{"formula": "rhombohedral ordered Mg₀.₄Zn₀.₆Se", "sg": "R3m", "xc": "LDA", "calculated smallest direct gap [eV]": 1.623}
{"formula": "trigonal KHf₂N₃", "sg": "P3̄m1", "xc": "PBEsol", "elastic Debye temperature [K]": 436.9}